First-principles data

At the r2SCAN+rVV10 level, Sc4SnBiTe2 (P2/m) shows a formation energy per atom of -1.08 eV/atom.